Computed values

According to harmonic transition-state theory on rev-vdW-DF2, SiIN(C(CH₃)(NCH₃))(CH₃)* → SiN(C(CH₃)(NCH₃))(CH₃)* + I* on the Ni-terminated δ-Ni₂Si(100) surface (b < a < c) (remark: this method missed its lab check on barriers; an adsorbate has partly split) has a log10 of the forward rate coefficient in s⁻¹ at 200 °C of 11.6, a log10 of the forward rate coefficient in s⁻¹ at 300 °C of 11.7 and a log10 of the forward rate coefficient in s⁻¹ at 400 °C of 11.8. At the HSE06 at r2SCAN's lattice level, boron at the silicon position next to sulfur at the oxygen position in α-quartz silicon(IV) oxide (charge 0, C1 symmetry) shows a mean separation of the defect's boron atom from 3 neighbouring oxygen atoms of 1.374 Å. According to HSE06, an interstitial argon atom in ZrO₂ (zirconium oxide) (space group Pca2₁) (remark: the carriers may be the host's own; a lower state may be missing; a charge may not be stable; the host's gap may be too narrow; this method missed its lab check) has a trap level Et − Ev (0/-1) of 4.70 eV, a trap depth Ec − Et (0/-1) of 0.83 eV, a trap level Et − Ev (-1/-2) of 4.86 eV and a trap depth Ec − Et (-1/-2) of 0.67 eV. At the r²SCAN level, a Ga atom (neighbours O at 1.86, 1.89, 1.98 and 2.03 Å; H at 1.69 Å; nearest metal Ga at 2.96 Å; 1.69 Å from the defect) at an O vacancy holding one H (charge +1; as H on metal; the missing O was bonded to 1 In and 3 Ga; nearest metals Ga at 2.0 Å, In at 2.3 Å, Ga at 2.4 Å, Ga at 2.9 Å and In at 3.6 Å) in amorphous indium-gallium oxide (1:5 In:Ga) (remark: such values missed their lab check; a learned potential made the glass) shows a gallium-71 quadrupolar coupling C_Q of -9.6 MHz and an EFG asymmetry parameter η of 0.44. According to r2SCAN+rVV10, a vacuum-separated HfO₂ (112) slab containing 5 cation planes and constructed from the tetragonal structure (space group P42/nmc) (indexed on a 3.6 × 3.6 × 5.2 Å cell, bare, held to its symmetry) (remark: not checked against measurements; keeps its phase only while its symmetry is held) has an average surface M–O_3c bond length of 2.18 Å and an average Bader charge on surface O atoms bonded to 3 cations of -1.31 e. According to PBEsol, the (213̄1) twin boundary in hcp ruthenium containing oxygen impurities (1.07 solute atoms per nm²) (remark: the same calculation in r2SCAN missed its lab check) has a segregation energy at the most stable site, relative to the most stable site in bulk Ru (negative = bound) of -2.21 eV. At the r2SCAN-D4//ωB97X-D3(BJ) level, the gas-phase dissociative ionization e⁻ + IrBr2 → IrBr + Br⁺ + 2 e⁻ (remark: not checked against measurements; includes a large, rough spin-orbit shift) shows a thermochemical reaction threshold ΔE(0 K) of 15.49 eV. At the ωB97M(2) with measured sublimation enthalpies level, the reaction MoO2(acac)2(g) + 1/3 HCOOH(g) → Mo(s) + 11/3 CH3CHO(g) + 3 CO(g) (acac: acetylacetonate) (remark: the same calculation in ωB97M-V missed its lab check) shows a reaction enthalpy ΔH at T = 298 K of 4.55 eV.